Simulation summary

Calculations on a neutral As vacancy in In4AsP3 in P-43m (32-atom cell) with PBE yield a mean outward shift of the defect site's first shell of neighbours of -0.262 Å and a largest shift of a host atom of 0.262 Å. Calculations on a two-dimensional crystal of hexagonal InGaSe₂ in P6₃mc (1-layer) with LDA (remark: doubtful) yield an ionization potential of 6.3 eV. Calculations on a two-dimensional crystal of rhombohedral ZnGe₂SiTe₂ in R3m (1-layer) with PBE+D3(BJ) yield a mean distance to the nearest neighbour of 2.505 Å, a height between the outermost atoms of 7.922 Å and a lattice constant a of 4.110 Å. With PBEsol, we obtain for a slab model of the (111) surface of elemental ruthenium (ca. 11 Å thick, outermost ruthenium exchanged for copper) a mean distance to the nearest neighbour of 2.622 Å, a height between the outermost atoms of 8.495 Å and a distance from a replaced site to the nearest atom of the rest of the film of 2.623 Å. With rigid-ion Morse (force field), we obtain for monoclinic ZrSnGeSiO₈ in Pm a volume of 11 Å³ per atom. With SevenNet-l3i5 (machine-learned potential), we obtain for monoclinic VPd₃Ni₂Si₂Ge in Pm a bulk modulus of 179 GPa. With r²SCAN, we obtain for cubic MoCoSi (110) in F4̄3m (5.9 Å thick) a net magnetic moment of 0.0 μB per atom. With HSE06@PBE, we obtain for rhombohedral PbCdSTe (112̄0) in R3m (8.5 Å thick) an ionization potential of 5.7 eV. With PBE+D3(BJ), we obtain for a two-dimensional crystal of monoclinic W₂MoS₃Se₃ in Cm (N = 2 layers) (remark: doubtful) an ionization potential of 5.3 eV. Calculations on rhombohedral MgZnO₂ (112̄0) in R3m (9.7 Å thick) with PBE (remark: doubtful: it includes the strain energy of another functional's geometry) yield a surface energy of 1.1 J/m². With r2SCAN+D3(BJ), we obtain for a neutral O vacancy (next to 3 Sn) in hexagonal Mg₂Sn₃O₈ in P6₃mc (26-atom simulation cell, with respect to the elemental phases) (remark: doubtful: it includes the strain energy of another functional's geometry) a formation energy of 4.6 eV. Calculations on C15 HfZn2 in Fd-3m with vdW-DF-cx yield a density of states within about 0.4 eV of the Fermi level of 0.937 states/eV per atom. Calculations on a neutral Co-on-Ni antisite in CoNiSi4 in R-3m (24-atom cell, from the pure elements) with AM05 (remark: doubtful: it includes the strain energy of another functional's geometry) yield a formation energy of -0.3 eV. Calculations on the (10-11) surface of Sn4P3 in R-3m (10.4 Å film) with PBE yield a surface energy of 0.5 J/m². Calculations on a neutral Nb vacancy in hexagonal NbWS₄ in P6̄m2 (24-atom simulation cell, with respect to the elemental phases) with SevenNet-0 (machine-learned potential) (remark: doubtful: it includes the strain energy of another functional's geometry) yield a formation energy of 4.4 eV. Calculations on a neutral Al vacancy (next to 8 Al and 5 Ni) in monoclinic Ni₂Al₅ in C2/m (28-atom supercell) with optB88-vdW yield a density of states within about 0.4 eV of the Fermi level of 0.360 states/eV per atom.